Calculated properties

amorphous In-Ga-Zn oxide (In:Ga:Zn = 2:3:1), Ga atom (bonded to 5 O; 3.97 Å from the defect) at an O vacancy (charge 0; the missing O was bonded to 2 In and 2 Ga; nearest metals Ga at 1.6 Å, In at 2.0 Å, In at 2.2 Å, Ga at 2.2 Å and Zn at 3.5 Å) by r2SCAN (remark: not checked against measurements; a learned potential made the glass; with the core hole its sign may differ) -> initial-state contribution to the Ga 1s binding energy shift from the average over Ga atoms in the defect-free film 0.02 eV, initial-state gallium 1s core-electron binding energy minus that of the same atom without the defect -0.07 eV
amorphous Ga-Zn oxide (Ga:Zn = 2:1), Ga atom (bonded to 4 O; 3.40 Å from the defect) at an O vacancy holding one H (charge +1; as H on metal; the missing O was bonded to 2 Ga and 1 Zn; nearest metals Zn at 1.7 Å, Ga at 1.8 Å, Ga at 3.1 Å, Ga at 3.3 Å and Ga at 3.3 Å) by r2SCAN (remark: not checked against measurements; a learned potential made the glass; without the cell's charged background, about 0.2 eV higher per unit of positive charge; with the core hole its sign may differ) -> initial-state contribution to the Ga 1s binding energy shift from the average over Ga atoms in the defect-free film 0.36 eV, initial-state gallium 1s core-electron binding energy minus that of the same atom without the defect -0.04 eV
amorphous form of Ga2O3, Ga atom (bonded to 4 O; 3.01 Å from the defect) at an O vacancy holding two H (charge +2; as one H on metal and a hydroxyl; the missing O was bonded to 3 Ga; nearest metals Ga at 1.8 Å, Ga at 1.9 Å, Ga at 2.3 Å, Ga at 3.0 Å and Ga at 3.7 Å) by r2SCAN (remark: not checked against measurements; a learned potential made the glass; without the cell's charged background, about 0.2 eV higher per unit of positive charge; with the core hole its sign may differ) -> initial-state contribution to the Ga 1s binding energy shift from the average over Ga atoms in the defect-free film 0.41 eV, initial-state gallium 1s core-electron binding energy minus that of the same atom without the defect 0.16 eV
amorphous Ga-Zn mixed oxide with a molar Ga-to-Zn ratio of 1:1, Ga atom (with a share of the trapped electrons; neighbours O at 1.89, 1.92 and 1.96 Å; nearest metal Ga at 2.63 Å; 1.49 Å from the defect) at an O vacancy (charge 0; the missing O was bonded to 2 Ga and 1 Zn; nearest metals Ga at 1.5 Å, Ga at 1.6 Å, Zn at 2.3 Å, Zn at 3.3 Å and Ga at 3.6 Å) by r2SCAN (remark: not checked against measurements; a learned potential made the glass; with the core hole its sign may differ) -> initial-state contribution to the Ga 1s binding energy shift from the average over Ga atoms in the defect-free film 0.36 eV, initial-state gallium 1s core-electron binding energy minus that of the same atom without the defect 0.30 eV
amorphous In-Ga mixed oxide with a molar In-to-Ga ratio of 1:1, Ga atom (bonded to 4 O; 3.71 Å from the defect) at an O vacancy (charge 0; the missing O was bonded to 2 In and 1 Ga; nearest metals Ga at 1.6 Å, In at 2.0 Å, In at 2.3 Å, In at 3.6 Å and In at 3.7 Å) by r2SCAN (remark: not checked against measurements; a learned potential made the glass; with the core hole its sign may differ) -> initial-state contribution to the Ga 1s binding energy shift from the average over Ga atoms in the defect-free film -0.07 eV, initial-state gallium 1s core-electron binding energy minus that of the same atom without the defect 0.00 eV
a-InGaZnO (In:Ga:Zn = 1:4:1), Ga atom (bonded to 4 O; to 5 O without the defect; 2.22 Å from the defect) at interstitial H (charge -1; as H on metal; nearest metals In at 1.8 Å, Ga at 2.2 Å, Ga at 2.5 Å, Ga at 2.7 Å and In at 2.8 Å) by r2SCAN (remark: not checked against measurements; a learned potential made the glass; usually not the lowest form at this charge; includes a lasting rearrangement of the glass; without the cell's charged background, about 0.2 eV higher per unit of positive charge; with the core hole its sign may differ) -> initial-state contribution to the Ga 1s binding energy shift from the average over Ga atoms in the defect-free film 0.26 eV, initial-state gallium 1s core-electron binding energy minus that of the same atom without the defect 0.33 eV
amorphous In-Ga oxide (In:Ga = 1:5), Ga atom (bonded to 5 O; 3.82 Å from the defect) at an O vacancy holding two H (charge +2; as one H on metal and a hydroxyl; the missing O was bonded to 3 Ga; nearest metals Ga at 1.8 Å, Ga at 2.1 Å, Ga at 2.1 Å, Ga at 3.1 Å and Ga at 3.6 Å) by r2SCAN (remark: not checked against measurements; a learned potential made the glass; without the cell's charged background, about 0.2 eV higher per unit of positive charge; with the core hole its sign may differ) -> initial-state contribution to the Ga 1s binding energy shift from the average over Ga atoms in the defect-free film 0.10 eV, initial-state gallium 1s core-electron binding energy minus that of the same atom without the defect 0.14 eV
amorphous In-Ga-Zn oxide (In:Ga:Zn = 2:1:2), Ga atom (bonded to 4 O; 3.23 Å from the defect) at an O vacancy holding two H (charge 0; as two H on metals; the missing O was bonded to 3 In and 1 Zn; nearest metals In at 2.0 Å, Zn at 2.1 Å, In at 2.2 Å, In at 2.3 Å and Zn at 3.6 Å) by r2SCAN (remark: not checked against measurements; a learned potential made the glass; with the core hole its sign may differ) -> initial-state contribution to the Ga 1s binding energy shift from the average over Ga atoms in the defect-free film -0.04 eV, initial-state gallium 1s core-electron binding energy minus that of the same atom without the defect -0.12 eV
a-InGaZnO (In:Ga:Zn = 1:3:2), Ga atom (bonded to 4 O; 2.93 Å from the defect) at interstitial H (charge -1; as H on metal; nearest metals Zn at 1.8 Å, In at 2.0 Å, Zn at 2.6 Å, Ga at 2.8 Å and Ga at 2.9 Å) by r2SCAN (remark: not checked against measurements; a learned potential made the glass; usually not the lowest form at this charge; without the cell's charged background, about 0.2 eV higher per unit of positive charge; with the core hole its sign may differ) -> initial-state contribution to the Ga 1s binding energy shift from the average over Ga atoms in the defect-free film 0.04 eV, initial-state gallium 1s core-electron binding energy minus that of the same atom without the defect -0.07 eV
amorphous In-Ga oxide (In:Ga = 1:2), Ga atom (bonded to 4 O; 3.28 Å from the defect) at an O vacancy (charge 0; the missing O was bonded to 2 In and 1 Ga; nearest metals In at 1.6 Å, Ga at 1.8 Å, In at 2.7 Å, Ga at 3.0 Å and Ga at 3.3 Å) by r2SCAN (remark: not checked against measurements; a learned potential made the glass; with the core hole its sign may differ) -> initial-state contribution to the Ga 1s binding energy shift from the average over Ga atoms in the defect-free film 0.18 eV, initial-state gallium 1s core-electron binding energy minus that of the same atom without the defect -0.17 eV
a-InGaZnO (In:Ga:Zn = 1:2:1), Ga atom (bonded to 5 O; 3.37 Å from the defect) at an O vacancy with one H 3.9 Å away (charge -1; as H on metal; the missing O was bonded to 2 Ga and 1 Zn; the metals nearest to the vacant site are Ga at 1.3 Å, Ga at 2.1 Å, In at 2.1 Å, Ga at 3.3 Å and Ga at 3.4 Å) by r2SCAN (remark: not checked against measurements; a learned potential made the glass; metals trap two of the electrons, and in HSE06 such forms are almost never as stable as charge +1; without the cell's charged background, about 0.2 eV higher per unit of positive charge; with the core hole its sign may differ) -> initial-state contribution to the Ga 1s binding energy shift from the average over Ga atoms in the defect-free film -0.51 eV, initial-state gallium 1s core-electron binding energy minus that of the same atom without the defect -0.03 eV
amorphous Ga-Zn mixed oxide with a molar Ga-to-Zn ratio of 1:2, Ga atom (bonded to 4 O; 3.44 Å from the defect) at interstitial H (charge -1; as H on metal; nearest metals Ga at 1.6 Å, Ga at 2.4 Å, Zn at 3.0 Å, Zn at 3.2 Å and Zn at 3.3 Å) by r2SCAN (remark: not checked against measurements; a learned potential made the glass; usually not the lowest form at this charge; includes a lasting rearrangement of the glass; without the cell's charged background, about 0.2 eV higher per unit of positive charge; with the core hole its sign may differ) -> initial-state contribution to the Ga 1s binding energy shift from the average over Ga atoms in the defect-free film 0.30 eV, initial-state gallium 1s core-electron binding energy minus that of the same atom without the defect 0.07 eV
a-InGaZnO (In:Ga:Zn = 1:1:4), Ga atom (bonded to 4 O; 3.94 Å from the defect) at interstitial H (charge -1; as a hydroxyl; nearest metals Zn at 2.3 Å, Zn at 2.5 Å, Zn at 2.5 Å, Zn at 2.6 Å and Zn at 2.9 Å) by r2SCAN (remark: not checked against measurements; a learned potential made the glass; metals trap two of the electrons, and in HSE06 such forms are almost never as stable as charge +1; includes a lasting rearrangement of the glass; without the cell's charged background, about 0.2 eV higher per unit of positive charge; with the core hole its sign may differ) -> initial-state contribution to the Ga 1s binding energy shift from the average over Ga atoms in the defect-free film -0.08 eV, initial-state gallium 1s core-electron binding energy minus that of the same atom without the defect 0.05 eV
InGaZnO4 in a low-density amorphous state at 4.75 g/cm³, Ga atom (neighbours O at 1.86, 1.89 and 1.90 Å; H at 1.57 Å; nearest metal In at 3.00 Å; 1.57 Å from the defect) at an O vacancy holding one H (charge -1; as H on metal; the missing O was bonded to 2 In, 1 Ga and 1 Zn; nearest metals In at 1.7 Å, Ga at 2.0 Å, In at 2.4 Å, Zn at 2.7 Å and Zn at 3.4 Å) by r2SCAN (remark: not checked against measurements; a learned potential made the glass; it may ionize in a larger cell; metals trap two of the electrons, and in HSE06 such forms are almost never as stable as charge +1; without the cell's charged background, about 0.2 eV higher per unit of positive charge; with the core hole its sign may differ) -> initial-state contribution to the Ga 1s binding energy shift from the average over Ga atoms in the defect-free film 0.34 eV, initial-state gallium 1s core-electron binding energy minus that of the same atom without the defect 0.00 eV
amorphous In-Ga-Zn oxide (In:Ga:Zn = 3:2:1), Ga atom (bonded to 5 O; 2.73 Å from the defect) at interstitial H (charge -1; as a hydroxyl; nearest metals Zn at 2.4 Å, Zn at 2.6 Å, Ga at 2.7 Å, In at 2.7 Å and In at 3.0 Å) by r2SCAN (remark: not checked against measurements; a learned potential made the glass; metals trap two of the electrons, and in HSE06 such forms are almost never as stable as charge +1; includes a lasting rearrangement of the glass; without the cell's charged background, about 0.2 eV higher per unit of positive charge; with the core hole its sign may differ) -> initial-state contribution to the Ga 1s binding energy shift from the average over Ga atoms in the defect-free film 0.28 eV, initial-state gallium 1s core-electron binding energy minus that of the same atom without the defect -0.18 eV
amorphous In-Ga-Zn oxide (In:Ga:Zn = 1:1:2), Ga atom (bonded to 4 O; 3.81 Å from the defect) at an O vacancy holding one H (charge -1; as H on metal; the missing O was bonded to 2 Ga and 1 Zn; nearest metals Ga at 1.5 Å, Ga at 1.7 Å, Zn at 2.1 Å, Zn at 3.2 Å and Zn at 3.4 Å) by r2SCAN (remark: not checked against measurements; a learned potential made the glass; metals trap two of the electrons, and in HSE06 such forms are almost never as stable as charge +1; without the cell's charged background, about 0.2 eV higher per unit of positive charge; with the core hole its sign may differ) -> initial-state contribution to the Ga 1s binding energy shift from the average over Ga atoms in the defect-free film -0.41 eV, initial-state gallium 1s core-electron binding energy minus that of the same atom without the defect -0.01 eV